Q: What does r2SCAN meta-GGA give for ScPtCo2 (P4/mmm) (spins parallel) (remark: doubtful: it relaxed to a cell whose proportions differ from the given one's by over 8%)?
A: The average DOS within approximately ±0.4 eV of the Fermi level is 0.507 states/eV per atom, the spin polarisation near the Fermi level is -72.98 % and the largest on-site spin moment is 1.696 μB.

Q: What does r2SCAN meta-GGA give for monoclinic Hf5Zr3Pt2Cu2 (Cm) (at 6 GPa)?
A: The average DOS within approximately ±0.4 eV of the Fermi level is 0.609 states/eV per atom.

Q: What does DFT-LDA give for orthorhombic CoGaGe (Pnma) (-0.75% biaxial strain in the (001) plane)?
A: The average DOS within approximately ±0.4 eV of the Fermi level is 0.600 states/eV per atom.

Q: What does r2SCAN meta-GGA give for orthorhombic Mn5FeC2 (Pmn2_1)?
A: The average DOS within approximately ±0.4 eV of the Fermi level is 1.118 states/eV per atom.